Simulation summary

crystal	system	method	remark	result
Si(100)(2×1) with two H atoms per dimer (one on each Si)	etch step (*Si)2(*SiH)Si• + Br2(g) → (*Si)2(*SiH)SiBr + Br(g) (the dangling bond taking Br from Br2), 1.18 nm² cell	HSE06-D3(BJ)//r2SCAN+rVV10 with a ωB97M-V cluster correction	not checked against measurements; its electronic state is in doubt	energy required to desorb the volatile reaction product 0.37 eV
bare m-WO3(001) surface	etch step *W + *OH + HCl(g) → *W-Cl + H2O(g) (HCl turning OH into H2O; once the site has reacted with 1 HCl), 1.08 nm² cell	r2SCAN+rVV10	not checked against measurements; a better way to the gas may need less	energy of the desorbed gaseous product relative to its adsorbed state 2.30 eV
noncrystalline SiO2 with a mixed termination of Me3SiO (2.1 per nm²) and OH (2.1 per nm²)	etch step (*O)3Si(OH) + HF(g) + HF(g) → (*O)2SiF(OH) + *OH + HF(g) (HF breaking the Si-O back bond, with a second HF as the proton's relay), at the Si that starts bonded to O at 1.60, O at 1.61, O at 1.62 and O at 1.65 Å, whose 1.60 Å bond breaks, 1.45 nm² cell	HSE06-D3(BJ)//r2SCAN+rVV10	not checked against measurements; a better way to the gas may need less; one patch of a glass that a learned potential made; one site of one small amorphous model	energy required to desorb the volatile reaction product 0.40 eV
Si0.5Ge0.5(100) 2×1 with a single Cl bonded to each dimer atom	etch step (*Ge)SiCl3 + Cl(g) → *Ge• + SiCl4(g) (Cl• breaking the last Si-Ge back bond, from the Si side; once the site has reacted with 2 Cl2), at a site where one Si atom starts bonded to Cl at 2.07, Cl at 2.07, Cl at 2.09, Cl at 2.68, Ge at 2.55 Å, 1.22 nm² cell	HSE06-D3(BJ)//r2SCAN+rVV10 with a ωB97M-V cluster correction	not checked against measurements; includes the strain of a crowded layer; one random arrangement of the alloy; other bonds change too	energy of the desorbed gaseous product relative to its adsorbed state 0.38 eV